First-principles data

r2SCAN+rVV10 gives the etch step (*O)3SiBr + HF(g) → (*O)2SiBrF + *OH (HF breaking the Si-O back bond) on α-cristobalite SiO$_{2}$(101) surface with 4.9 single silanols/nm² (cell area 1.63 nm²) (remark: charges from the smooth valence density) a total Bader charge of the atoms that came from the gas (with the products adsorbed) of -0.15 e.

r2SCAN+rVV10 predicts that the etch step (*N)2(*NH)SiCl + HCl(g) → (*N)2SiCl2···*NH2 (HCl adding across the Si-N back bond (to *NH)) on Cl/NH-terminated β-Si$_{3}$N$_{4}$(0001) (6.0 Cl/nm², 6.0 NH/nm²) (cell area 1.50 nm²) (remark: charges from the smooth valence density) has a total Bader charge of the atoms that came from the gas (at the transition state) of -0.18 e and a total Bader charge of the atoms that came from the gas (with the products adsorbed) of -0.24 e.